Calculated properties

Q: What does r²SCAN+rVV10 give for the reaction SiHCl* → Si* + HCl(g) (elimination from an adsorbed fragment; the group's Cl leaves with one of its own H atoms) bridging neighbouring atoms of two dimers in one row (Si and Si) on otherwise clean Si(001)-(2×1) surface (2.36 nm² cell) (remark: a state with two lone dangling bonds may have a lower, spin-polarized form)?
A: The ZPE contribution to the reaction energy, taken to the separated products is -0.08 eV.